Simulation summary

tetragonal AsHgLiS4 [I-4, No. 82]; r²SCAN+rVV10; computed band gap E_g 2.12 eV
monoclinic AgP2 [P2_1/c, No. 14]; r²SCAN+rVV10; crystallographic density D_x 5.04 g cm⁻³; ΔE vs. competing phases -4 meV/atom; atomization energy per atom 3.46 eV atom⁻¹ [experiment: density 5.01 g/cm³]
cubic Na3O12SrTa4 [Im-3, No. 204]; DFT-r2SCAN; crystallographic density D_x 7.37 g cm⁻³; ΔE vs. competing phases -9 meV/atom; atomization energy per atom 6.53 eV atom⁻¹; density of states at the Fermi energy 0.15 per eV per atom
orthorhombic CsCuLaTe3 [Cmcm, No. 63]; optB86b-vdW; E_form -0.96 eV atom⁻¹
cubic F6FeLiTl2 [Fm-3m, No. 225], element: Li; harmonic phonons (r²SCAN, with PBEsol+U's Born charges); RMS displacement of Li along one axis at 0 K (r2SCAN) 0.1181 Å; RMS displacement of Li along one axis at 298 K (r2SCAN) 0.233 Å
tetragonal Bi2CaO6 [P4_2/mnm, No. 136], temperature: 300, grain: 50; DFT-r2SCAN; 4-phonon to total scattering rate ratio for heat-carrying modes (phonon BTE, r2SCAN, 300 K) 11.7 %; phonon mean-free-path at a normalised accumulated thermal conductivity of 0.5 at 300 K (Peierls–Boltzmann equation, r²SCAN) 53.1 nm; κ_L/κ_L,bulk for a grain size of 50 nm (r2SCAN, 300 K) 51 %
(001)-oriented tetragonal Mg6Rh3Sn surface [P4/mmm, No. 123]; DFT-PBEsol; surface energy per unit area 0.59 J/m2
rhombohedral Li2MoO6Sn [R3, No. 146]; r²SCAN+U; shear modulus μ 92 GPa; Young's modulus 224 GPa
Hf2Ni [I4/mcm], (103) surface, no spin; DFT-r2SCAN; surface energy per unit area 2.26 J/m2
monoclinic Cu3P7Sn [P2_1/m, No. 11], temperature: 600, bands: hse06, carriers: electrons, doping: 19; AMSET without the carriers' screening of phonons (r²SCAN's bands fitted to HSE06's, with spin-orbit coupling); fraction of electron scattering due to polar phonons in the pure crystal at 600 K 87 %; 1/τ_POP (electrons, pure crystal, 600 K) 15.4 per ps; σ (AMSET, n_e = 10¹⁹ cm⁻³, T = 600 K) 254 S/cm; AMSET thermopower at n = 10¹⁹ cm⁻³ and T = 600 K -344 μV/K
orthorhombic In2Se3 [Cmc2_1, No. 36], carriers: both; HSE06 with spin-orbit coupling where it matters, averaged at 300 K, over all directions; HSE06 mean hole effective mass m_h* 0.71 m₀
trigonal AlAsSeZn [P3m1, No. 156], temperature: 300, grain: 20; DFT-HSE06; κ_L along c at 300 K (HSE06, phonon BTE) 16.93 W m-1 K-1
tetragonal Ga4GeSe4 [I-4, No. 82]; r²SCAN+rVV10; computed band gap E_g 1.72 eV
monoclinic GeO8Ti3 [P2, No. 3]; DFT-HSE06; computed band gap E_g 3.77 eV
orthorhombic BeTe2Zn [Pna2_1, No. 33]; DFT-r2SCAN; compression modulus 54 GPa
orthorhombic Ag2I3Rb [Pmn2_1, No. 31]; r²SCAN+rVV10; V/N 38.9 A^3/atom
tetragonal Al3Os2Re2 [I4/mmm, No. 139]; a learned potential, at 300 K with vibrations, on a structure that the potential relaxed and DFT didn't; vibrationally corrected equilibrium volume at 300 K (machine learning interatomic potential) 14.00 A^3/atom
Cs3VO4 [Pnma]; DFT-HSE06; computed smallest direct gap 5.41 eV; bandgap calculated with spin–orbit coupling (SOC) 5.41 eV
monoclinic Nb2O6Sr [P2_1/c, No. 14]; r²SCANh, of the electrons alone, at long wavelengths; birefringence magnitude 0.149; refractive index 2.111
MgCdZn2Te4 [I-42m]; r²SCAN with spin-orbit coupling; energy separation between the valence-band maximum and the split-off band in r2SCAN 0.843 eV; r2SCAN spin splitting at the valence band maximum 0.000 meV; coefficient of the k-linear term in the valence-band-edge spin splitting calculated with r2SCAN 0.01 eV Å; Rashba-like share of the spin pattern at the top of the valence band (r2SCAN meta-GGA) 0.00 %; spin splitting at the bottom of the conduction band with the r2SCAN meta-GGA 0.000 meV
MgBe2H6 [P-31m], temperature: 300; Boltzmann equation in r²SCAN; average lattice thermal conductivity at 300 K (r2SCAN) 16.3 W m-1 K-1; smallest eigenvalue of the κ_L tensor at 300 K (r2SCAN-BTE) 14.98 W m-1 K-1; κ_L,max/κ_L,min at 300 K (r2SCAN, BTE) 1.27; average phonon linewidth-to-frequency ratio at 300 K from the Boltzmann transport equation with r2SCAN 3.21 %; Wigner coherence term as a fraction of the total lattice thermal conductivity at 300 K (r2SCAN, Boltzmann transport) 2.66 %
monoclinic B3V [C2/m, No. 12], spin-orbit: if heavy; anisotropic Eliashberg theory in r²SCAN; r2SCAN superconducting critical temperature from the anisotropic Eliashberg equations with any spin–orbit coupling (SOC) correction applied 0.0 K
orthorhombic Ba2O4Si; DD-r²SCANH with spin-orbit coupling; computed band gap E_g 7.96 eV
monoclinic GaGeN3Zn [P2_1, No. 4]; Boltzmann equation in the hybrid HSE06; ratio of largest to smallest principal lattice thermal conductivity at 300 K from the phonon Boltzmann equation at the HSE06 level 1.26; HSE06 lattice thermal conductivity along the least conductive direction at 300 K 63.9 W m-1 K-1; average phonon broadening relative to mode frequency at 300 K from the BTE with the HSE06 hybrid functional 0.51 %; average κ_L at 300 K (HSE06, BTE) 71.27 W m-1 K-1
rhombohedral GeScSe3 [R-3, No. 148]; DFT-r2SCAN; crystallographic density D_x 4.53 g cm⁻³; ΔE vs. competing phases 12 meV/atom; atomization energy per atom 4.21 eV atom⁻¹
trigonal Ba3Hf4O21Ta4 [P3c1, No. 158]; DFT-HSE06; computed smallest direct gap 4.78 eV
GaN [P42/mnm]; DFT-r2SCAN; lattice contribution to the thermal conductivity along a at 300 K (Boltzmann transport, r2SCAN functional) 135.89 W m-1 K-1; b-axis lattice thermal conductivity at 300 K from the Boltzmann transport equation with r2SCAN 135.89 W m-1 K-1; lattice thermal conductivity along [001] at 300 K obtained by solving the BTE with r2SCAN force constants 182.74 W m-1 K-1; phonon mean-free-path at a normalised accumulated thermal conductivity of 0.5 at 300 K (Peierls–Boltzmann equation, r²SCAN) 666.2 nm; average LTC at 300 K excluding isotope scattering, from r2SCAN Boltzmann transport calculations 163.17 W m-1 K-1; 4-phonon to total scattering rate ratio for heat-carrying modes (phonon BTE, r2SCAN, 300 K) 5.0 % [experiment: GaN (P63mc): thermal conductivity 2 W/(cm K) (single crystal, 1e+18 carriers per cm³, in the basal plane, 298 K, n-type, laser flash); GaN (wurtzite, P63mc): thermal conductivity 225 W/(m K) (along c, low defect density, natural isotopes)]
trigonal GaHf2InN2Sc2 [P3m1, No. 156]; DFT-r2SCAN; intrinsic resistivity at 300 K 16.9 μΩ-cm
orthorhombic CaSn4Te5 [Cmmm, No. 65]; r²SCAN+rVV10; total magnetic moment per atom 0.00 μB/atom
monoclinic Ca2GeSnTe4 [Pm, No. 6]; r²SCAN+rVV10; shear modulus μ 20 GPa; Young's modulus 50 GPa
tetragonal BCuS2 [I-42d, No. 122]; DD-r²SCANH with spin-orbit coupling; DD-r2SCANH minimum direct gap minus fundamental gap 0.00 eV
orthorhombic B2Ba3FLiO11Ta2 [Amm2, No. 38]; DFT-r2SCAN; computed smallest direct gap 3.55 eV